orthorhombic SmTc2B2 in Fddd, #70 | r²SCAN | energy of formation -0.4 eV/atom
hexagonal Rb2Pt3Tl5 in P6/mmm, #191 | r²SCAN | energy of formation -0.2 eV/atom
Ac2BrF5 in P-3 | r²SCAN | energy of formation -4.2 eV/atom
trigonal CaMg2As2 in P-3m1, #164 | r2SCAN+rVV10 | energy of formation -1.1 eV/atom
Rh6Ir3Au in P4/mmm | r²SCAN | energy of formation 0.0 eV/atom
rocksalt strontium monoxide in Fm-3m, #225 | r2SCAN+rVV10 | energy of formation -3.0 eV/atom; vs measured: formation enthalpy = -589.1 kJ/mol, or -3.053 eV/atom (298 K)
trigonal MgBe2N2 in P-3m1, #164 | HSE06+D3 | energy of formation -1.2 eV/atom
orthorhombic TiP2S6 in Fdd2, #43 | vdW-DF3-opt2 | energy of formation -0.6 eV/atom
rhombohedral Sr3YInO6 in R-3c, #167 | r²SCAN | energy of formation -2.9 eV/atom
B2 PdBe | r²SCAN | energy of formation -0.6 eV/atom
monoclinic LaGdAc2O6 in Pm, #6 | r²SCAN | energy of formation -3.6 eV/atom
monoclinic sodium aluminum molybdate in C2/c, #15 | r²SCAN | energy of formation -2.4 eV/atom
tetragonal BaIr2Si2 in I4/mmm, #139 | PBE | energy of formation -0.8 eV/atom
monoclinic lithium metavanadate | r²SCAN | energy of formation -2.5 eV/atom
orthorhombic Li2SnTeO6 in Pnn2, #34 | r2SCAN+rVV10 | energy of formation -1.8 eV/atom
hexagonal LiNbTe2 in P63/mmc, #194 | r2SCAN+rVV10 | energy of formation -0.8 eV/atom